Calculated properties

| formula | functional | remark | result |
|---|---|---|---|
| P42/mnm MgF2(110) on Ibam Ba2ZnBi2(110) | r2SCAN+rVV10 | - | work of separation W_sep 0.57 J/m2; shortest nearest-neighbour distance across the interface 2.57 Å; interfacial dipole shift 1.06 eV |
| CdTe/Hg0.125Mg0.875Te on CdTe(001) | HSE06 with spin–orbit coupling | - | CBM of Hg0.125Mg0.875Te relative to CdTe 0.730 eV; VBM of CdTe relative to Hg0.125Mg0.875Te 0.459 eV; computed Eg(CdTe) 1.266 eV; computed Eg(Hg0.125Mg0.875Te) 2.456 eV |
| GaSb(110) [F-43m] with a GeSe(001) [Pnma] overlayer | r2SCAN+rVV10 with HSE06 band edges | - | VBM of GeSe relative to GaSb -0.13 eV; CBM of GeSe relative to GaSb 0.58 eV |
| film of Ni3Mg on ZrO2 | r2SCAN meta-GGA | a learned potential made the glass | separated-electrode WF 3.541 eV; rigid work of separation 2.684 J/m2 |
| VIr3(100) [Pm-3m]/Ba3TiS5(001) [I4/mcm] | r2SCAN+rVV10 | - | shortest nearest-neighbour distance across the interface 2.41 Å; interfacial dipole shift 1.12 eV |
| Fm-3m LaN(100) on I-42m Cu2CdSiTe4(001) | r2SCAN+rVV10 with HSE06 band edges | - | VBM of LaN relative to Cu2CdSiTe4 -0.39 eV; CBM of LaN relative to Cu2CdSiTe4 -0.89 eV |
| RuAl(110) bonded to Li2O(111) | r2SCAN+rVV10 with HSE06 band edges | - | φBn 4.27 eV |
| GaN channel with an Al0.8B0.2O1.5 dielectric | dielectric-dependent PBE0 | a learned potential made the glass | computed energy gap of the insulator 7.681 eV |